| crystal | space group | case | functional | result | measured |
|---|---|---|---|---|---|
| SrSiN₂ | P2₁/c | - | r2SCAN | G-modulus 39 GPa; Young's modulus 104 GPa | - |
| Nb₈Rh | I4/mmm | - | r2SCAN | G-modulus 55 GPa; Young's modulus 151 GPa | - |
| Rh₃Cu₂Sb(11-20) slab | P-3m1 | sites: 1 | RPA, on RPBE's structures | E_ads(S) from the RPA -1.80 eV | - |
| Bi₂Ge₃O₉ | P6₃/m | - | r2SCAN with spin-orbit coupling | r2SCAN spin splitting at the valence band maximum 0.000 meV; VBM k-linear spin-splitting strength (r2SCAN+SOC) 0.00 eV Å; Rashba-like share of the spin pattern at the top of the valence band (r2SCAN meta-GGA) 0.00 %; CBM spin splitting (r2SCAN) 0.000 meV; linear-in-k spin-splitting parameter of the conduction band edge from r²SCAN 0.00 eV Å | - |
| tin sesquioxide (Sn₂O₃) | R-3 | - | r2SCAN, averaged at 300 K, over all directions | avg. mh* 0.82 mₑ | - |
| Ni₂ZnP | Pnma | - | r2SCAN | bulk elastic modulus 163 GPa | - |
| Ti3WC4 | R-3m | (01-18) surface | RPBE | N adsorption energy (RPBE) 0.29 eV | - |
| Sc₃Ir₂Cu | P-3m1 | - | r2SCAN | ΔHf -0.9 eV atom⁻¹ | - |
| Zr4InN2 | Cmcm | (130) surface | the study of adsorption in HSE06 (starting from r2SCAN's structures) | energy of hydrogen adsorption with the Heyd–Scuseria–Ernzerhof (HSE06) functional -1.41 eV; energy of nitrogen adsorption with the Heyd–Scuseria–Ernzerhof (HSE06) functional -2.44 eV; E_ads(H) − E_ads(N) (HSE06) 1.04 eV | - |
| distrontium iridium tetroxide (Sr₂IrO₄) | Pbam | - | r2SCAN | net magnetization 0.0 μB per atom | Sr2IrO4 (I41/acd): saturation moment per atom 0.02 μB (weak ferromagnetic moment from spin canting, approximate) |
| ordered CdGeAs₁.₅P₀.₅ | C2 | - | r2SCAN | ΔHf -0.2 eV atom⁻¹ | - |
| Ba₂Ag₂Te₃ | R-3m | - | r2SCAN | atomic volume 35 Å³/atom | - |